Simulation summary

hybrid DFT (HSE06) predicts that Rb2LaAgI6 [P-3m1] has a me* of 0.59 mₑ.
PBE0-1/3 gives VNO [I41md] (on the lattice of NbNO) a computed Eg^dir of 3.114 eV.
HSE06+D3(BJ) predicts that monoclinic Ca2CdI6 [C2/m, #12] has a computed band gap of 3.35 eV.
DFT-PBEsol gives CuAu2BiSe4 [I-42m] a Debye temperature (elastic) of 127.9 K.
DFT (r2SCAN) predicts that Ta2AlC MAX phase [P63/mmc, #194] (-2% (11-20) biaxial strain) has a DOS within ~0.2 eV of EF of 0.294 states/eV per atom, a strain energy of 14.26 meV/atom and a mean biaxial stress (tension positive) of -8.034 GPa.
DFT-PBEsol predicts that cubic Zn2Si [Fm-3m, #225] (-1% (001) biaxial strain) has an atomic volume of 16.2 Å^3/atom.
DFT-PBEsol gives orthorhombic Nb2Mo4CuPt [Pmmm, #47] a K0 of 247 GPa.
WC predicts that ilmenite-type ZnTiO3 has a computed band gap of 3.06 eV. When it is measured, the band gap is 3.1 eV.
rigid-ion Morse (force field) predicts that tetragonal Li2O [P42/mnm, #136] (initial space group P42/mnm) has a total-energy difference E − E_Fm-3m of 111.1 meV/atom.
WC gives cubic Ti6PtAu [Pm-3, #200] a DOS within ~0.2 eV of EF of 1.154 states/eV per atom.
PET-OMat-S (machine-learned potential) gives monoclinic Sn2GePb5 [Pm, #6] (+4.5% (001) biaxial strain) (remark: without LO-TO splitting) a maximum zone-center phonon frequency (no LO-TO splitting) of 148 1/cm.
DFT-PBEsol predicts that PbRuF6 [R-3] (on the lattice of PbMnF6) (remark: without LO-TO splitting) has a maximum zone-center phonon frequency (no LO-TO splitting) of 590 1/cm.